interstitially O-doped 31° (-5 -3 4)/(-3 2 1) asymmetric GB in theta-phase CuAl2, stability rank 12 (of 88 sites, from the most stable down) by ML interatomic potential, 0.91 solute atoms per nm² of area by DFT-PBEsol (remark: not checked against measurements) -> segregation energy E_seg referenced to the lowest-energy site in bulk CuAl2 (negative = favorable) 0.19 eV